Calculated properties

Calculations on the (100) facet of AlLiSi<sub>2</sub>Y (space group Imm2) (slab thickness = 4.0 Å) with PBE yield a work function φ of 3.41 eV.

Calculations on S<sub>2</sub>Se<sub>4</sub>Sn<sub>3</sub> (space group Cm) with MACE-MPA-0+D3(BJ) (machine-learned potential) yield a G<sub>Hill</sub> of 18.54 GPa, a polycrystalline Young's modulus (Hill) of 46.08 GPa and a ν (Hill average) of 0.243.

With PBE0, we obtain for a copper substitutional on nickel (Cu<sub>Ni</sub>) in Na<sub>2</sub>NiO<sub>2</sub> (space group C2/m) (1 out of 7) a calculated largest eigenvalue gap in the neighborhood of the Fermi level of 3.850 eV, a calculated occupied-unoccupied gap of 3.850 eV, a net spin magnetisation per cell of 1 μ_B and a largest local spin magnetic moment μ<sub>spin</sub> of 0.686 μ_B.

Calculations on C substituting for N in Ca3AuN (space group Pm-3m) (25% C) with PBEsol yield a unit-cell edge length a of 4.804 Å, a mean dopant-site bond length (CN = 6) of 2.440 Å and a per-atom volume change ΔV/V<sub>0</sub> of 2.465 %.